With MACE-MPA-0 (machine-learned potential), we obtain for Sc3HfN4 in Cmmm (uniaxially strained by -1% along [001]) an energy relative to the unstrained cell of 1.555 meV/atom and a uniaxial stress, positive in tension of -4.386 GPa.